Calculated properties

* SiF4* → SiF3* + F* on Ru(0001): r2SCAN+rVV10//rev-vdW-DF2 (remark: the same calculation in rev-vdW-DF2 missed its lab check; DFT didn't follow the whole path) activation barrier from the adsorbed reactant 0.53 eV, energy of the transition state relative to the gas-phase reactant 0.19 eV